Computed values

Ba2GeN (Pnma) was studied in r²SCAN+rVV10, where its quadrupole coupling size (N) equals 1.28 MHz and its highest NQR line (N) equals 1.12 MHz.
Within r²SCAN+rVV10, NbMoSe5 (P21/m) is found to have a quadrupole coupling size (Mo) of 2.75 MHz and a highest NQR line (Mo) of 0.800 MHz.
Within r²SCAN+rVV10, KSrPTe4 (P21/m) is found to have a quadrupole coupling size (Sr) of 19.0 MHz, a highest NQR line (Sr) of 2.95 MHz, a field gradient Vzz (P) of -1.17 ×10²¹ V/m² and a field gradient's asymmetry (P) of 0.72.
Within r²SCAN+rVV10, BiSF (P3m1) is found to have a quadrupole coupling size (S) of 7.52 MHz, a highest NQR line (S) of 3.76 MHz, a field gradient Vzz (F) of -4.58 ×10²¹ V/m² and a field gradient's asymmetry (F) of 0.00.
Within DFT-r2SCAN, Sc2Cr2C3 (C2/m) is found to have a quadrupole coupling size (Cr) of 13.6 MHz and a highest NQR line (Cr) of 7.06 MHz.
Within DFT-r2SCAN, Sr2MgAg3Ga4 (P-4m2) is found to have a quadrupole coupling size (Mg) of 2.37 MHz and a highest NQR line (Mg) of 0.712 MHz.
Within DFT-r2SCAN, CaLu2O4 (Cmcm) is found to have a quadrupole coupling size (Lu) of 1170 MHz and a highest NQR line (Lu) of 238 MHz.
Al2VO(BO3)2 (R32) was studied in r²SCAN+U, where its quadrupole coupling size (V) equals 3.31 MHz, its highest NQR line (V) equals 0.709 MHz, its field gradient Vzz (B) equals 2.69 ×10²¹ V/m², its field gradient's asymmetry (B) equals 0.00, its quadrupole coupling size (B) equals 2.64 MHz and its highest NQR line (B) equals 1.32 MHz.
Within DFT-r2SCAN, ScCuB (Cmcm) is found to have a quadrupole coupling size (Cu) of 12.4 MHz, a highest NQR line (Cu) of 6.28 MHz, a field gradient Vzz (B) of -0.58 ×10²¹ V/m², a field gradient's asymmetry (B) of 0.36, a quadrupole coupling size (B) of 0.566 MHz and a highest NQR line (B) of 0.289 MHz.
Within r²SCAN+rVV10, CsCaErBr6 (P312) is found to have a quadrupole coupling size (Ca) of 0.090 MHz, a highest NQR line (Ca) of 0.019 MHz, a field gradient Vzz (Br) of -7.10 ×10²¹ V/m², a field gradient's asymmetry (Br) of 0.98, a quadrupole coupling size (Br) of 53.0 MHz and a highest NQR line (Br) of 30.5 MHz.
Within r²SCAN+rVV10, Tl4SClF (P21/m) is found to have a quadrupole coupling size (Cl) of 3.96 MHz, a highest NQR line (Cl) of 1.99 MHz, a field gradient Vzz (F) of -1.43 ×10²¹ V/m² and a field gradient's asymmetry (F) of 0.53.
HfTiAu4 (P4/mmm) was studied in DFT-r2SCAN, where its quadrupole coupling size (Ti) equals 6.98 MHz and its highest NQR line (Ti) equals 1.50 MHz.
Within r²SCAN+rVV10, Sr2IBrF2 (P4mm) is found to have a quadrupole coupling size (Br) of 54.2 MHz, a highest NQR line (Br) of 27.1 MHz, a field gradient Vzz (F) of 0.55 ×10²¹ V/m² and a field gradient's asymmetry (F) of 0.17.
Within DFT-r2SCAN, LaPd2Ga3 (P6/mmm) is found to have a quadrupole coupling size (Ga) of 25.1 MHz and a highest NQR line (Ga) of 12.7 MHz.
Within DFT-r2SCAN, CaIr2Al2 (P4/mbm) is found to have a quadrupole coupling size (Al) of 4.36 MHz and a highest NQR line (Al) of 1.31 MHz.
Within DFT-r2SCAN, Ag3(AsF6)Br2 (C2/m) is found to have a quadrupole coupling size (Br) of 116 MHz and a highest NQR line (Br) of 59.0 MHz.